First-principles data

Compound	Case	Theory	Remark	Calculated mean energy of the lowest spin-majority Mo d level within the gap, measured from the valence-band maximum [eV]	Calculated bottom of the lowest majority-spin Mo d level in the gap (above the valence band edge) [eV]	Calculated E_top of the lowest majority-spin Mo d gap level, E − E_VBM [eV]	Filling of the lowest majority-spin Mo d level in the gap [%]	Share on Mo of the lowest majority-spin Mo d level in the gap [%]
Mo_Ge-doped rutile-type GeO2 (P42/mnm) at 4.17% Ge-site occupancy (1.5×10^21 cm^-3)	neutral dopants in a periodic supercell, undoped r2SCAN lattice parameters, without SOC	TASK on r2SCAN geometries	not checked against measurements	1.23	1.22	1.23	100	80